r2SCAN meta-GGA gives ZnAl3 [R-3m] an electron-phonon coupling parameter λep of 0.44, a share of the total EPC constant due to the three lowest-frequency phonon branches of 28 %, a SC transition temperature (Tc) of 0.72 K, an anisotropic superconducting transition temperature of 0.75 K, a superconducting transition temperature from the McMillan formula of 0.88 K and a Tc^AD of 0.89 K. r2SCAN meta-GGA predicts that RhLa2Si3 [P6/mmm] has an electron-phonon coupling parameter λep of 0.30, a share of the total EPC constant due to the three lowest-frequency phonon branches of 15 %, a SC transition temperature (Tc) of 0.00 K, an anisotropic superconducting transition temperature of 0.00 K, a phonon-enhanced Sommerfeld coefficient of 5.8 mJ/(K² mol of formula units) and a density of states at the Fermi level for both spins of 0.32 per eV per atom. r2SCAN meta-GGA gives Zr2N [P42/mnm] an electron-phonon coupling parameter λep of 0.41, a share of the total EPC constant due to the three lowest-frequency phonon branches of 21 %, a SC transition temperature (Tc) of 0.52 K, an anisotropic superconducting transition temperature of 0.84 K, a superconducting transition temperature from the McMillan formula of 0.62 K and a Tc^AD of 0.63 K. PBEsol with spin–orbit coupling gives Y3Mg3Pt2Cu [P-62m] an electron-phonon coupling parameter λep of 0.42, a share of the total EPC constant due to the three lowest-frequency phonon branches of 21 %, a SC transition temperature (Tc) of 0.32 K, an anisotropic superconducting transition temperature of 0.33 K, a superconducting transition temperature from the McMillan formula of 0.37 K and a Tc^AD of 0.38 K.